Computed values

Formula  Space group  System  Functional  Shortest Au–Te bond length, q = -2 [angstrom]  Displacement of Au from the lattice site in charge state -2 [angstrom]
BiSbTe3  P2/m  Au incorporated on the Sb sublattice, alloy with ordered site occupancies  r²SCAN+rVV10  2.65  1.32